* the asymmetric 46.4° grain boundary (12 -11 5)/(16 -3 -5) (Σ29) in fcc Rh: r2SCAN (remark: not checked against measurements) grain boundary energy per unit area 1.57 J/m2